DFT results

At the DFT-PBEsol level, the (10-11) CdAl4 surface (R-3m) (t_film = 5.0 Å) shows a density of states within about 0.2 eV of the Fermi level of 0.281 states/eV per atom.
According to HSEsol, a neutral Hg-on-Mg antisite defect (Hg_Mg) (site 1 of 2) in Mg3HgO4 (Cmmm) (supercell of 32 atoms) has a calculated widest gap near the Fermi level of 1.679 eV and a calculated gap between filled and empty levels of 1.679 eV.
At the DFT-r2SCAN level, the (001) D0a TaNi3 surface (t_film = 13.5 Å) shows a mean distance to the nearest neighbour of 2.482 Å, a distance between the film's outermost nuclei of 11.79 Å and a shortest distance between two atoms of 2.438 Å.
According to DFT-PBE, a neutral vacant Ge site (Vac_Ge) (site 3 of 3) in SnGe3Si2N8 (Pm) (supercell of 28 atoms) (remark: doubtful) has a largest spin moment on one atom of 0.354 μB.
At the DFT-PBE level, a nanosheet of Pt2S2SeTe (P3m1) (3-layer stack) (remark: doubtful) shows a work function of 5.34 eV.
According to DFT-PBEsol, cubic tungsten monocarbide has a lattice constant a of 4.350 Å, a density of 15.80 g/cm³, a mean distance to the nearest neighbour of 2.175 Å and a mean distance from W to its 6 nearest neighbours of 2.175 Å. In the lab, it shows a = 4.25 Å (β, B1 (rock-salt), spark-prepared under oil). In the lab, WC (simple hexagonal, P-6m2) shows a density of 15.7 g/cm³.
According to DFT-PBE, a neutral vacant Ge site (Vac_Ge) (site 1 of 2) in SnGe2SiO8 (Cmm2) (supercell of 24 atoms) (remark: doubtful: the moment doesn't fit the electron count, so bands are partly filled on this k-mesh) has a net spin moment of the cell of 2.217 μB and a largest spin moment on one atom of 0.570 μB.
At the DFT-r2SCAN level, the (010) Pb6SeS5 surface (C2/m) (t_film = 12.8 Å) shows an electron affinity of 3.35 eV.
At the DFT-PBEsol level, the (100) surface of PdNi3 (Pmmn) (8.3 Å film) shows a mean distance to the nearest neighbour of 2.478 Å, a distance between the film's outermost nuclei of 6.325 Å and a shortest distance between two atoms of 2.458 Å.
At the DFT-PBE level, a nanosheet of tungsten(IV) sulfide (WS2) shows an ionization energy of 5.71 eV.
According to SevenNet-0+D3(BJ) (machine-learned potential), substitutional Cd on the Ga site (Cd_Ga) in β-gallium monosulfide (-2.25% biaxial strain in the (0001) plane, 1/16 doping) has a substitution energy of 1.19 eV.
According to DFT-PBE, the (11-20) MnNiSeTe surface (P3m1) (t_film = 5.8 Å) has a mean distance to the nearest neighbour of 2.435 Å, a distance between the film's outermost nuclei of 5.021 Å and a shortest distance between two atoms of 2.343 Å.
At the DFT (LDA) level, the (010) SnSi2Ge3 surface (Imm2) (film thickness: 18.2 Å, termination: H) (remark: doubtful: it includes the strain energy of another functional's geometry) shows a surface energy relative to the bulk and H2 molecules of 0.100 J/m².
According to PBE+D3(BJ), Bi2Sb2Se3Te2S (Pm) has an energy of mixing from Bi2Sb2Se3Te3 and Bi2Sb2Se3S3 in the Pm structure of -15.03 meV/atom.
At the rev-vdW-DF2 level, In2GaSb3 (Cm) shows a calculated gap between filled and empty levels of 0.053 eV.
According to DFT-PBE, Mg2Zn2Si4P3N5 (P1) has a volume of 13.9 Å³/atom.
At the PBE+D3(BJ) level, substitutional P on the Se site (P_Se) in WTaS3Se (P3m1) (1 out of 4) shows a lattice constant a of 3.261 Å, a lattice constant c of 12.07 Å, a mean distance from the doped site to its 3 nearest neighbours of 2.425 Å and a change in volume per atom of -0.782 %.
At the DFT (LDA) level, ScIn2AlO6 (R3) shows a calculated widest gap near the Fermi level of 2.547 eV and a calculated gap between filled and empty levels of 2.547 eV.
At the DFT-PBE level, Ga2AlInO6 (R3) shows a volume of 10.4 Å³/atom.
At the DFT (LDA) level, the (110) surface of CaB6 (Pm-3m) (14.6 Å film) shows a work function of 5.27 eV. As measured, CaB6 (Pm-3m) has a work function of 2.86 eV (thermionic emitter).
According to rev-vdW-DF2, Cl substituting for S (next to 3 Ge and 3 Sc) in Sc2Ge2S5 (P-3m1) (1 in 20) (remark: doubtful: the moment doesn't fit the electron count, so bands are partly filled on this k-mesh) has a net spin moment of the cell of 0.556 μB and a largest spin moment on one atom of 0.037 μB.
According to HSE06@PBE, the (010) Mg3Zn2O5 surface (Immm) (t_film = 4.2 Å) has an ionization energy of 6.54 eV.
At the DFT-r2SCAN level, TiW3Ge8 (Pm) shows a density of states within about 0.4 eV of the Fermi level of 0.310 states/eV per atom.
At the DFT-r2SCAN level, a neutral vacant C site (Vac_C) (site 2 of 3) in Nb2Si3C5 (Cm) (30-atom cell, μ_i = μ_i(pure element)) shows a defect formation energy of 0.61 eV.